Computed values

GGA-PBE gives Hf2ZrTiO8 (space group I-42m) (remark: doubtful: the cell and its end members may not have kept one structure) an excess enthalpy over a mechanical mixture of I-42m Hf3ZrO8 and I-42m ZrTi3O8 of -26.19 meV per atom.